Computed values

We ran RPBE on rescaled r²SCAN geometries on an unsupported Ø 0.63 nm nanowire with [100] axial orientation, made of Al3Os2 (I4/mmm, no. 139) (modeled as a periodic Al4Os3 cell of 7 atoms) (remark: this method missed its lab check on elements' work functions) and found that its work function Φ is 3.98 eV.
We ran HSE06 ΔSCF on r²SCAN+rVV10 geometries on an O atom (in C9H21O3Ti; bonded to C and Ti) of the adsorbed product of the step O-H* + Ti(OiPr)4 → O-Ti(OiPr)3* + iPrOH on α-Al2O3(0001) with mixed termination after chlorination, 5.1 terminal Cl and 5.1 bridging OH per square nanometre (at a coverage of 0.73/nm²) (remark: not checked against measurements; the product may have lower forms) and found that its ΔBE of O 1s with respect to O bonded to C and Ti in isolated gas-phase titanium tetraisopropoxide is 2.18 eV.
When a Zn atom (bonded to 3 O and 1 H; to 4 O without the defect; 1.75 Å from the defect) at interstitial H (charge -1; as H on metal; nearest metals Ga at 1.6 Å, Zn at 1.7 Å, Zn at 2.7 Å, Ga at 2.7 Å and Ga at 3.2 Å) in a-GaZnO (Ga:Zn = 1:1) is calculated with r²SCAN (remark: such values missed their lab check; a learned potential made the glass; usually not the lowest form at this charge; includes a lasting rearrangement of the glass), the ⁶⁷Zn quadrupole coupling constant (C_Q) is 33.1 MHz and the asymmetry parameter of the nuclear quadrupole interaction is 0.49.
When an N atom (in C9H23HfN3; bonded to 2 C and Hf) of the adsorbed product of the step O-Hf(NEtMe)3* + O → O-Hf(NEtMe)2(NMeCHMe)* + OH (earlier: Hf(NEtMe)4 binds at O-H and loses NEtMe as HNEtMe) on hydroxylated monoclinic HfO2(-111) surface (2.3 terminal OH/nm², 2.3 bridging OH/nm²) (at a coverage of 0.76/nm²) is calculated with PBEsol ΔSCF on r²SCAN+rVV10 geometries (remark: not checked against measurements; the product may have lower forms), the N 1s BE shift with respect to N attached to 2 C and one Hf in gas-phase tetrakis(ethylmethylamino)hafnium is 0.34 eV.
When the reaction CC(O)O* → CO2* + C* on Ru(10-15) precovered with 14.8 O per nm² (1.35 nm² cell) is calculated with harmonic transition-state theory on RPBE//rev-vdW-DF2 (remark: the surface itself rearranges; the layer rearranges into a higher form than its reference, and a lower one may exist; the search may have missed a lower arrangement of the layer), the log10(k_rev/s⁻¹) at 300 °C, per site at unit coverages is -6.9.
We ran r²SCAN on NbN (Fm-3m, no. 225) (fully relaxed (001)[100] shear deformation) (remark: in r2SCAN the structure is unstable, or nearly so, even before it's strained) and found that its stored elastic energy under 11.4% shear deformation is 30.7 meV/atom, its stored elastic energy under 11.8% shear deformation is 32.7 meV/atom, its stored elastic energy under 12.2% shear deformation is 34.7 meV/atom and its stored elastic energy under 14% shear deformation is 41.5 meV/atom.
When an O atom (bonded to 2 In, 1 Ga and 1 Zn; to 2 In and 1 Ga without the defect; 3.91 Å from the defect) at interstitial H (charge -1; as a hydroxyl; nearest metals Zn at 2.4 Å, Ga at 2.6 Å, In at 2.7 Å, In at 2.8 Å and Ga at 3.0 Å) in amorphous mixed oxide of indium, gallium and zinc in the atomic proportions 2:3:1 is calculated with LAK on r²SCAN geometries (remark: such values missed their lab check; a learned potential made the glass; it may ionize in a larger cell; metals trap two of the electrons, and in HSE06 such forms are almost never as stable as charge +1), the electric quadrupole coupling constant C_Q of the O-17 nucleus is -3.05 MHz.
When a vacant As site close to the coherent, pseudomorphic Al0.25Ga0.75As/GaAs(001) interface (interface 1, 6.4 Å into GaAs, 4×Ga coordination) is calculated with TASK (remark: one site in one model; a metastable level in HSE06; the defect moves or rebonds away from this site; not converged with the cell's size; the same calculation in HSE06 missed its lab check), the ε(-1/-2) − E_VBM, GaAs is 1.00 eV and the ε(-2/-3) − E_VBM, GaAs is 0.57 eV.
We ran harmonic transition-state theory on rev-vdW-DF2 on the reaction Mo((CH3)3CN)2(N(CH3)2)2* → Mo((CH3)3CN)2(CH3NCH2)(N(CH3)2)* + H* on Mo(110) precovered with 2.3 (CH3)3CN per nm² (surface cell area 1.75 nm²) (remark: this method missed its lab check on clean surfaces' barriers; may be too fast, as any rise to the separated fragments isn't counted) and found that its log10 kf(200 °C) in s⁻¹ is 8.2, its log10 kf(300 °C) in s⁻¹ is 9.0 and its log10 kf(400 °C) in s⁻¹ is 9.5.
We ran PBEsol ΔSCF on r²SCAN+rVV10 geometries on a surface O atom (bonded to H and Si, and to Mn of the adsorbate; level with the adsorbate-free surface's top heavy atom) beside the adsorbed product of the step O-H* + Mn(EtCp)2 → O-Mn(EtCp)* + EtCpH on low-cristobalite SiO2 (101) facet terminated by single silanols at 4.9/nm² (at a coverage of 0.61/nm²) (remark: its lab check passed, but had no case like this; the product may have lower forms) and found that its O 1s binding energy (referenced to the vacuum level of the adsorbate-free surface, calibrated to one measured line) is 538.97 eV and its ΔEB(O 1s) relative to the substrate line is 1.02 eV.
We ran r²SCAN+rVV10 on RuO4 on hydroxylated β-Ga2O3(010) with 5.8 μ1-OH and 5.8 bridging OH per nm² (molecular adsorption, coverage 0.73 nm⁻²) and found that its net Bader charge of the adsorbate is -0.09 e and its adsorbate-induced shift of the vacuum level is 0.21 eV.
We ran harmonic transition-state theory on optB88-vdW//rev-vdW-DF2 on the dissociation of adsorbed CH3OH into adsorbed CH3O and H on the Ir(211) surface precovered with 1.6 MeCp ligands per nm² (surface cell area 1.82 nm²) (remark: the same calculation in rev-vdW-DF2 missed its lab check on clean surfaces' barriers; any barrier to entering the layer is left out) and found that its log10 γ (reaction probability per gas-phase collision with the surface, no blocking by the layer, 300 °C) is -0.1.
When Ir_Zr in baddeleyite (ZrO2) (overall spin moment 3 μB when the defect charge is +2, 2 μB when it is +1) is calculated with HISS (remark: the spin is unsure; such values missed their lab check), the relaxation energy in charge state +2, from the equilibrium geometry of charge state +1 is 0.89 eV, the S (q = +2, from the q = +1 geometry) is 17, the effective phonon energy at charge +2, +2/+1 configuration coordinate is 45 meV, the relaxation energy in charge state +1, from the equilibrium geometry of charge state +2 is 0.96 eV, the S (q = +1, from the q = +2 geometry) is 19 and the effective phonon energy at charge +1, +2/+1 configuration coordinate is 43 meV.
We ran PBEsol on r²SCAN geometries on manganese hopping between interstitial positions in Zr (P6_3/mmc, no. 194) (remark: not checked against measurements) and found that its dissolution energy of Mn at the rate-limiting saddle point (reference: bulk manganese) is 1.49 eV.
We ran PBEsol ΔSCF on HSE06 geometries on a Hf atom (bonded to 6 O at 2.02 to 2.22 Å and 1 H at 2.20 Å; bonded to the added H; 3.4 Å into the amorphous Hf0.5Zr0.5O2 from the interface) at interstitial H (charge -2; spin moment 1 μB; 4.5 Å into the amorphous Hf0.5Zr0.5O2 from the interface) in a stack of a-Hf0.5Zr0.5O2 on a-SiO2 (remark: atoms' shifts narrowly missed their lab check; one small model of the interface; includes a wider rearrangement of the stack; the frozen core made Hf's shifts 21% too large in test molecules) and found that its initial-state term of the Hf 4f XPS chemical shift, measured from the mean peak position within the amorphous Hf0.5Zr0.5O2 layer of the model without the defect is -0.61 eV.
We ran rev-vdW-DF2 on MeCpH adsorbed on Si-terminated ZrSi2(021) (axes c < a < b) (MeCpH: 1-methylcyclopentadiene) and found that its d(C_ads–Si_surf), shortest is 1.99 Å and its longest C–C bond in the adsorbed species is 1.56 Å.